First-principles data

Formula	Space group	System	Functional	Remark	Result
monoclinic ZrO2	P21/c	Hf on Zr's site next to Nb on Zr's site, charge +1, atom: O with 1 Hf at 2.15 Å, 2 Zr at 2.18 to 2.27 Å and 1 Nb at 2.28 Å, 2.2 Å from the defect	PBEsol ΔSCF on r2SCAN geometries	such values missed their lab check	O 1s core-level shift relative to the same site in the perfect crystal 0.13 eV; O 1s core-level binding energy shift relative to the average over O sites in the perfect crystal 0.35 eV
SiO₂(101) (α-cristobalite, single SiOH: 4.9 nm⁻²)	-	O atom (in C6H16O4V; bonded to H and V; accepting 2 H bonds from O, donating an H bond to O; one of 2 alike) of the adsorbed product of the step O-VO(OiPr)2* + H2O → O-V(OH)2(OiPr)2* (earlier: VO(OiPr)3 binds at O-H and loses OiPr as iPrOH), at a coverage of 0.61/nm²	PBEsol ΔSCF on r2SCAN+rVV10 geometries	not checked against measurements; the product may have lower forms	core-level O 1s binding-energy shift (relative to O bonded to V in gaseous VO(OiPr)3) 0.63 eV
amorphous HfO₂ film on amorphous In₃GaZn₂O₈	-	O atom (bonded to 1 O at 1.46 Å and 2 Hf at 2.19 to 2.32 Å; 2.7 Å from the defect's centre; 3.9 Å into the amorphous HfO2 from the interface) at interstitial O (charge 0; 2.8 Å into the amorphous HfO2 from the interface) in a stack	PBEsol ΔSCF on HSE06 geometries	atoms' shifts narrowly missed their lab check; one small model of the interface; includes a wider rearrangement of the stack; atoms move off their sites; a final state kept from drawing electrons into an empty level	O 1s core-level shift relative to the same atom in the defect-free structure 1.98 eV; O 1s core-level shift in the initial-state approximation, with respect to the same atom in the absence of the defect 1.99 eV; final-state component of the O 1s CLS vs. the same atom in the defect-free cell -0.01 eV
bare Si₀.₅Ge₀.₅(100) in the p(2×2) buckled-dimer reconstruction	-	O atom (bonded to H and O, and to Si of the surface) of intact adsorbed H2O2, at a coverage of 0.82/nm²	r2SCAN ΔSCF on r2SCAN+rVV10 geometries	not checked against measurements; one random arrangement of the alloy; at best metastable, as a reacted form is lower; less sure, as electrons probably drifted into a level that the hole pulls down	O 1s BE shift (ref. O bound to H and O in H₂O₂ gas) -1.56 eV; O 1s CLS final-state component relative to gas-phase H₂O₂ O bound to H and O -4.45 eV
adsorbate-free Mo (110) facet	-	O atom (in C11H10Co2O5; bonded to C, and to Mo of the surface; one of 2 alike) of the adsorbed product of the step CCTBA → CO* + C11H10Co2O5* (CCTBA dissociates at its Co-C bond), at a coverage of 0.89/nm²	RPBE ΔSCF on r2SCAN+rVV10 geometries	not checked against measurements; the product may have lower forms	ΔE_B(O 1s) + Φ(adsorbate-free surface), relative to gaseous Co2(CO)6(HC≡CtBu), O bonded to C -3.96 eV
amorphous HfO₂ film on amorphous Al₂O₃	-	O atom (bonded to 3 Al at 1.75 to 1.99 Å; 1.8 Å into the amorphous Al2O3 from the interface) in a stack	r2SCAN ΔSCF on HSE06 geometries	atoms' shifts narrowly missed their lab check; one small model of the interface	oxygen 1s binding energy minus its average over the interior of the amorphous Al₂O₃ layer 0.16 eV
amorphous SiO₂ film on amorphous InGaZnO₄	-	O atom (bonded to 1 Zn at 1.96 Å and 2 In at 2.09 to 2.11 Å; 1.5 Å from the defect's centre; 2.3 Å into the amorphous InGaZnO4 from the interface) at a Ga vacancy with added H (charge -2; 3.0 Å into the amorphous InGaZnO4 from the interface) in a stack	PBEsol ΔSCF on HSE06 geometries	atoms' shifts narrowly missed their lab check; one small model of the interface; includes a wider rearrangement of the stack	O 1s core-level shift relative to the same atom in the defect-free structure -0.28 eV; O 1s core-level shift in the initial-state approximation, with respect to the same atom in the absence of the defect -0.41 eV; final-state component of the O 1s CLS vs. the same atom in the defect-free cell 0.13 eV
HfO₂ (monoclinic, (001) orientation) on SiO₂ (amorphous)	-	O atom (bonded to 2 Si at 1.58 to 1.70 Å with an angle of 133°; 3.1 Å from the defect's centre; 2.8 Å into the amorphous SiO2 from the interface) at an O vacancy with added 2 F (charge -2; 0.2 Å into the amorphous SiO2 from the interface) in a stack	PBEsol ΔSCF on HSE06 geometries	atoms' shifts narrowly missed their lab check; one small model of the interface; atoms move off their sites; includes this model's interface dipole	ΔE_B(O 1s) relative to the average inside defect-free monoclinic HfO₂ -0.59 eV; O 1s core-level shift in the initial-state approximation, referenced to the average over interior sites of defect-free m-HfO₂ -1.75 eV; O 1s core-level shift due to final-state effects, taking as reference the mean line inside the defect-free monoclinic HfO₂ layer 1.16 eV
amorphous In-Ga-Zn oxide (In:Ga:Zn = 3:2:1)	-	O atom (neighbours Ga at 1.86 Å (which has 4 O), Ga at 2.02 Å (5 O), In at 2.12 Å (6 O), In at 2.18 Å (6 O)), defect-free, quenched sample 5	r2SCAN ΔSCF	not checked against measurements; a learned potential made the glass	O 1s BE shift vs. mean O BE of the defect-free film 0.40 eV
amorphous Ga-Zn-O with Ga:Zn = 1:1	-	O atom (neighbours Ga at 1.83 Å (which has 4 O), Ga at 1.85 Å (4 O), Zn at 2.05 Å (4 O)), defect-free quenched configuration #3	LAK ΔSCF on r2SCAN geometries	not checked against measurements; a learned potential made the glass	O 1s BE shift vs. mean O BE of the defect-free film -0.13 eV
monoclinic HfO₂(010) slab contacted on both sides by TiN(001)	-	O atom (bonded to 4 Hf at 2.09 to 2.48 Å; 2.5 Å from the defect's centre; 4.2 Å into the monoclinic HfO2(010) from the electrode's outer plane) at an O vacancy (4.4 Å into the monoclinic HfO2(010) from the electrode's outer plane) in a stack	r2SCAN ΔSCF	atoms' shifts narrowly missed their lab check; one small model of the interface; the stack has a lower, rebuilt form; the shift's zero is unsure by a few tenths of an eV	O 1s BE shift (zero at the mean line of defect-free monoclinic HfO₂(010), 3–5.5 Å from the metal) 0.29 eV
SiO2 on Si(111)	-	O atom (bonded to 2 Si at 1.61 to 1.62 Å with an angle of 124°; 3.4 Å from the defect's centre; 5.8 Å into the amorphous SiO2 from the interface) at an O vacancy (charge 0; 2.5 Å into the amorphous SiO2 from the interface) in a stack	HSE06 ΔSCF	atoms' shifts narrowly missed their lab check; one small model of the interface	oxygen 1s binding energy minus its average over the interior of the amorphous SiO₂ lacking the defect -0.20 eV